solid V(S2CNEt2)2O, 4 formula units per primitive cell of the P21/c molecular crystal
functional: r2SCAN-D4//rev-vdW-DF2
remark: the same calculation in rev-vdW-DF2 missed its lab check on differences between like compounds
static sublimation energy (no vibrations): 159.8 kJ/mol
sublimation enthalpy at 298 K (estimated as the static energy minus 2RT): 154.9 kJ/mol
D4 dispersion part of the static sublimation energy: 83.8 kJ/mol

α-Al₂O₃, La_Al–Ga_Al pair, in the q = 0 charge state
functional: DFT (r2SCAN)
Bader charge of O (one atom 3.9 Å from the defect's centre, the higher in value of 2 sorts there): -1.61 e
Bader charge of Al (one atom 4.1 Å from the defect's centre): 2.52 e
Bader charge of Al (one atom 4.3 Å from the defect's centre): 2.52 e
Bader charge of O (one atom 4.3 Å from the defect's centre): -1.67 e

non-crystalline Ga₂O₃, O atom (bonded to 3 Ga; 3.27 Å from the defect) at interstitial H (charge -1; as a hydroxyl; nearest metals Ga at 2.5 Å, Ga at 2.5 Å, Ga at 2.7 Å, Ga at 3.2 Å and Ga at 3.2 Å)
functional: DFT (r2SCAN)
remark: such values missed their lab check; a learned potential made the glass; metals trap two of the electrons
quadrupole coupling C_Q of ¹⁷O: 6.06 MHz
field-gradient asymmetry η: 0.12

a-InGaZnO (In:Ga:Zn = 4:1:1), Ga atom (bonded to 4 O; 2.85 Å from the defect) at an O vacancy with one H 4.2 Å away (charge -1; as H on metal; the missing O was bonded to 1 In and 2 Ga; the metals nearest to the vacant site are Zn at 1.7 Å, In at 1.8 Å, In at 2.3 Å, In at 2.4 Å and Ga at 3.5 Å)
functional: LAK on r2SCAN geometries
remark: such values missed their lab check; a learned potential made the glass; metals trap two of the electrons, and in HSE06 such forms are almost never as stable as charge +1
quadrupole coupling C_Q of ⁷¹Ga: 18.8 MHz

unsupported (001) nanosheet comprising 6 cationic layers of orthorhombic Pca21-HfO₂, c as the polar axis, (1×2) cell, adsorbates: 2 OH⁻ (positive face) and 2 H⁺ (negative face), defects per 52 Å² cell: 2 Sm_Hf and 1 V_O, dopant site: outermost cation layer at the negative polar face
functional: r2SCAN+rVV10
remark: not checked against measurements
mean change on doping in the bond vectors of cation layer 1 (counted from the polarization's positive face): 0.00 Å
mean change on doping in the bond vectors of cation layer 2 (counted from the polarization's positive face): 0.01 Å
mean change on doping in the bond vectors of cation layer 3 (counted from the polarization's positive face): 0.02 Å
mean change on doping in the bond vectors of cation layer 4 (counted from the polarization's positive face): 0.07 Å
mean change on doping in the bond vectors of cation layer 5 (counted from the polarization's positive face): 0.34 Å
mean change on doping in the bond vectors of cation layer 6 (counted from the polarization's positive face): 0.54 Å

Ta₂Si in I4/mcm, no. 140, unsupported Ø 0.48 nm nanowire with [110] axial orientation, made, 10 atoms per unit cell, composition Ta₆Si₄
functional: RPBE on rescaled r2SCAN geometries
density of states at the Fermi level: 0.477 states/(eV atom)

P_1 on Au(100)
functional: r2SCAN+rVV10
distance to the nearest Au atom (at its lowest site): 2.43 Å
height above the clean surface's outermost atom (at its lowest site): 1.22 Å
Bader charge (at its lowest site): 0.11 e
magnitude of its Hirshfeld spin moment (at its lowest site): 0.00 μB

H₂O₂* dissociation to 2 OH* on Rh(111) pre-covered with 6.0 Cl atoms/nm², A = 1.01 nm²
functional: harmonic transition-state theory on optB88-vdW//rev-vdW-DF2
remark: the same calculation in rev-vdW-DF2 missed its lab check on clean surfaces' barriers; the saddle has no imaginary mode on a rigid slab; the saddle is mainly another motion than the bond's breaking
log10 of the backward rate constant in s⁻¹ (300 °C, per site at unit coverages): -7.5

OH-terminated α-cristobalite SiO₂(101) with 4.9 single Si-OH groups per nm², band of the Si-O stretch of OH bonded to Si (mixed with the bend of OH bonded to Si; motion of the slab's own bonds; 6 modes per cell) at the reacting site before the step O-H* + SiMe3(NC4H8) → O-SiMe2(NC4H8)* + CH4, simulation cell of 1.6 nm²
functional: rev-vdW-DF2
remark: such values missed their lab check in r2SCAN+rVV10
harmonic wavenumber (intensity-weighted mean): 895 cm-1

non-crystalline Ga-Zn oxide of metal composition Ga:Zn = 5:1, O atom (bonded to 2 Ga and 1 Zn; 3.47 Å from the defect) at an O vacancy with one H 2.2 Å away (charge -1; as H on metal; the missing O was bonded to 2 Ga and 1 Zn; the metals nearest to the vacant site are Ga at 1.4 Å, Ga at 1.6 Å, Zn at 2.4 Å, Ga at 2.7 Å and Zn at 3.1 Å)
functional: DFT (r2SCAN)
remark: such values missed their lab check; a learned potential made the glass; metals trap two of the electrons; the sign means little, as η is near 1
quadrupole coupling C_Q of ¹⁷O: 4.59 MHz
field-gradient asymmetry η: 0.97

Al,F-codoped monoclinic Hf₀.₅Zr₀.₅O₂ (P21/c) with Al on 6.25% of cation sites and F on 3.12% of anion sites, zero pressure, one Hf₁₅Zr₁₅Al₂O₆₂F₂ SQS
functional: DFT (r2SCAN)
remark: not checked against measurements
energy relative to the polar Pca21 phase: -53.4 meV per formula unit

model 3 of the hollow-site C adatom (Si3≡C•) near the polar-face SiO₂/4H-SiC interface, 0.5 Å into the amorphous SiO2 from interface 1, the Si face, (0001), of 4H-SiC against SiO2, total charge 0, reaction: C• + H2 → C-H + H
functional: LC-ωPBE
remark: one path at one site in one model; the reactants have a lower arrangement; the same calculation in HSE06 missed its lab check
energy of the initial state relative to the neutral dangling bond alone and H2 in the gas: 0.42 eV